GGA-PBE run on Ca-Ag-Ga compound Ca2Ag3Ga3 [Pm], (010)-plane biaxial strain: +3% finished: calculated band gap = 0.0 eV
HSE06@PBE run on Ge3Si3N8 [C2], under uniaxial strain of -0.5% in the [100] direction finished: calculated band gap = 4.2 eV